Simulation summary

compound, symmetry, case, method, remark, result
bare ruthenium (0001) substrate, -, "band of the symmetric C-H stretch of CH3 bonded to three Ru (one mode per cell) at the reacting site after the step AlMe2(OiPr) → AlMe(OiPr)* + Me*, 1.0 nm² per periodic cell", GGA-PBEsol, such values missed their lab check in r2SCAN+rVV10; the product may have lower forms, harmonic frequency 2628 cm⁻¹
gas-phase ion-pair formation e⁻ + TiCl3(dmae) → TiCl2(dmae)⁺ + Cl⁻ + e⁻, -, dmae: 2-dimethylaminoethoxo, B2GP-PLYP-D3(BJ)//ωB97X-D3(BJ), not checked against measurements, thermochemical threshold at 0 K 6.64 eV
"fluorinated monoclinic HfO2(-111), with 18.3 F per nm²", -, "one impact of a neutral 25 eV Cl atom, incident along the normal, on a line that passes 1.14 Å from F 1.0 Å above the top and 1.30 Å from Hf 0.5 Å below the top, slab at 0 K, at the moment of the greatest force on the projectile", r²SCAN+rVV10 on r²SCAN geometries, "not checked against measurements; one trajectory, not a mean", E_pot relative to the resting slab plus the isolated projectile 12.48 eV
Ge(100)-(2×1) slab with one OH at the same end of every dimer in a row and one H at the opposite end, -, "surface Ge atom (bonded to H and 2 Ge, and to O of the adsorbate; 1.6 Å below the adsorbate-free surface's top heavy atom) beside reacted O3 (split into O (on Ge) and O2 (on Ge)), adsorbate coverage of 0.78 per nm²", r²SCAN+rVV10, other products may be lower, bond length d(Ge-H) 1.54 Å; minimum Ge–Ge bond length 2.43 Å; max. Ge-Ge bond distance 2.45 Å; interatomic distance of the Ge-O bond (substrate to adsorbate) 1.82 Å
Ni, Fm-3m, "in shear on (001) along [110], other stresses relaxed", GGA-PBEsol, past the first instability in PBEsol, lowest Christoffel eigenvalue ρv² over all propagation directions at 17.5% shear strain -16.8 GPa; lowest Christoffel eigenvalue ρv² over all propagation directions at 21% shear strain -29.9 GPa
a-In–Ga–Zn–O with cation ratio In:Ga:Zn = 1:3:6, -, "O atom (bonded to 1 In and 2 Ga at 1.82 to 2.12 Å), defect-free, melt-quenched sample 6", HSE06 on r²SCAN geometries, such values missed their lab check; a learned potential made the glass, ¹⁷O C_Q 5.08 MHz
non-crystalline Ga-Zn oxide of metal composition Ga:Zn = 1:1, -, "Zn atom (bonded to 3 O; to 4 O without the defect; 2.53 Å from the defect) at an O vacancy (charge 0; the missing O was bonded to 2 Ga and 1 Zn; nearest metals Ga at 1.5 Å, Ga at 1.7 Å, Zn at 2.5 Å, Ga at 3.5 Å and Ga at 3.8 Å)", LAK on r²SCAN geometries, such values missed their lab check; a learned potential made the glass, ⁶⁷Zn NMR quadrupolar coupling parameter C_Q 46.1 MHz
SiO2/4H-SiC structure with polar interfaces, -, "Si on C's site (charge +1; spin moment 1 μB; 0.4 Å into the 4H-SiC from the interface at the C face (000-1) of 4H-SiC; nearest its centre are Si at 0.0 Å, Si at 2.2 Å and Si at 2.2 Å) in a stack", PBEsol on HSE06 geometries, atoms' shifts narrowly missed their lab check; one small model of the interface, "defect-induced C 1s BE shift in the initial-state approximation (one atom, 3.3 Å from the defect center) 0.45 eV"
α-Al2O3, -, "nearest-neighbor C_O–Si_Al pair, charge 0, spin 1/2, about C1 symmetry, nucleus: Al with 5 O at 1.88 to 2.02 Å and 1 C at 1.92 Å, 1.92 Å from the atom with the most spin", r²SCAN on HSE06 geometries, the isotropic part lacks core polarization, a_iso(²⁷Al) -23.1 MHz; b(²⁷Al) = (A_∥ − A_iso)/2 2.58 MHz
Si_i point defect near the SiO2-on-Si3N4 interface, -, "2.3 Å into the amorphous Si3N4 from interface 1, bonded to 2 N at charge +2, bonded to 1 N + 3 Si at charge -2, Fermi level at the VBM of amorphous Si3N4, against Si", HSE, one site in one model; not checked against measurements, E^f (q = 0) 2.56 eV
adsorbed Cl atom on δ-phase Ni2Si(100) (setting b < a < c) with Ni termination and a precoverage of 7.6 O per nm², -, slab cell with a surface area of 1.05 nm², optB88-vdW//rev-vdW-DF2, the same calculation in rev-vdW-DF2 missed its lab check on clean surfaces; the surface itself rearranges; the layer has a lower arrangement that the search missed; may include a further rebuilding of the surface, adsorption energy E_ads (negative = bound) -3.44 eV
Ag3Sn, Pmmn, "(001) surface, D0a structure, axes b < c < a, 15.6 Å slab, relaxed in the 1×1 cell, cut between atomic planes 1.75 Å apart, with Ag and Sn outermost on both sides, for the outermost Sn atom", r²SCAN, -, outward relaxation relative to the bulk-terminated position 0.08 Å; in-plane displacement from the bulk position 0.00 Å; net Bader charge 0.21 e; minimum Sn-Ag distance 2.958 Å
amorphous HfO2 film on amorphous SiO2, -, O atom (bonded to 4 Hf at 2.11 to 2.69 Å; 2.5 Å from the defect's centre; 2.7 Å into the amorphous HfO2 from the interface) at interstitial O (charge 0; 1.8 Å into the amorphous HfO2 from the interface) in a stack, HSE, one small model of the interface; includes a wider rearrangement of the stack; atoms move off their sites, net charge on O from ground-state IAO population analysis -0.82 e
"Ni/Cu(111) (single adatom, B step, triangular microfacet)", -, -, transition-state theory on PBEsol with r²SCAN+rVV10's prefactor, "the same calculation in r2SCAN+rVV10 missed its lab check on barriers; the prefactor is assumed, and may be tenfold off", "interlayer mass-transport rate per path, exchange mechanism, downward, at 25 °C 5.4e+10 s⁻¹"
the Σ27 (115)[1-10] symmetric tilt grain boundary in bcc Ta, -, -, PBEsol + Landauer transport, the same calculation in r2SCAN missed its lab check; may depend on the cell's size, resistance–area product (RA) 1.03 fΩ m²; 1 − T̄ (T̄ = mean electron transmission probability) 65.1 %; G/A (Landauer) 0.6324 ×10¹⁵ S/m²
reaction Pt(CH3)3Cp(g) + (CH3)3CNH2(g) → Pt(s) + CH3C(CH2)NH2(g) + 9/2 C2H4(g), -, -, ωB97M-V with measured sublimation enthalpies, this method missed its lab check, heat of reaction at 298 K (ΔH) 1.14 eV
2H-MoTe2, "P6_3/mmc, No. 194", Sr_Mo, r²SCAN+rVV10, this charge state isn't settled, Bader charge on Sr for defect charge state q = 0 1.26 e; Bader charge on Sr for defect charge state q = -1 1.24 e
a-In–Ga–Zn–O with cation ratio In:Ga:Zn = 3:2:1, -, "O atom (bonded to 3 In; 3.05 Å from the defect) at interstitial H (charge -1; as a hydroxyl; nearest metals Ga at 2.6 Å, In at 2.7 Å, In at 2.8 Å, In at 3.0 Å and In at 3.4 Å)", LAK on r²SCAN geometries, "such values missed their lab check; a learned potential made the glass; it may ionize in a larger cell; metals trap two of the electrons, and in HSE06 such forms are almost never as stable as charge +1", ¹⁷O C_Q 5.11 MHz
NiSi2 (nickel silicide), "Fm-3m, No. 225", Nb_Ni, optB86b-vdW on r²SCAN geometries, not checked against measurements, "defect formation energy of dissolved Nb, chemical potentials fixed by bulk Nb and bulk Ni 2.65 eV"
tetragonal SrTiO3, -, "Co_Ti, charge 0, spin 1/2, about C1 symmetry, nucleus: O with 1 Co at 1.91 Å, 1 Ti at 1.98 Å and 4 Sr at 2.66 to 2.77 Å, 1.91 Å from the atom with the most spin", PBEsol on HSE06 geometries, some of the distortion may be the host's own, a_iso(¹⁷O) -1.22 MHz; ¹⁷O dipolar hyperfine coupling T (A∥ = a_iso + 2T) 2.28 MHz; oxygen-17 quadrupole coupling constant (QCC) -5.93 MHz; ∫(ρ↑ − ρ↓) dV over the atom's Voronoi cell -0.020 electrons
interstitial F atom beneath the Mo(111) surface, -, "3 F adatoms per cell (5.8 nm⁻²), the most weakly bound one moved to its preferred site between 2.15 and 4.3 Å deep while the rest remain adsorbed", BEEF-vdW on rescaled rev-vdW-DF2 geometries, "the same calculation in rev-vdW-DF2 missed its lab check on pure metals; reference state: metastable, as a structure with another adatom moved lies lower", energy relative to adsorbed F 5.50 eV
gaseous IrI, -, name: iridium monoiodide, binary-encounter-Bethe (BEB) theory on G0W0 levels//ωB97X-D3(BJ), not checked against measurements, peak total electron-impact ionisation cross-section 13.3 Å²; position of the maximum in the electron ionisation cross-section 58 eV
"threefold-coordinated Ge with a dangling bond, bonded to two Ge and one Si, near the interface of SiO2 on strain-relaxed Si0.25Ge0.75(001)", -, "0.5 Å into the Si0.25Ge0.75 from interface 2, total charge +1, reaction: Ge-H → bare Ge + H in a nearby bond", r²SCAN + transition-state theory with a kT/h prefactor, one path at one site in one model; the products have a lower arrangement; the same calculation in HSE06 missed its lab check, base-10 logarithm of the reverse rate constant (s⁻¹) including zero-point energy at 125 °C 5.4; base-10 logarithm of the reverse rate constant (s⁻¹) including zero-point energy at 400 °C 8.7
planar-constrained hexagonal h-ZnS with 16.7% of the cations replaced by Mg, -, "stress-free, Zn40Mg8S48 SQS supercell, one configuration", LDA, not checked against measurements, energy relative to the wurtzite phase 303.0 meV per formula unit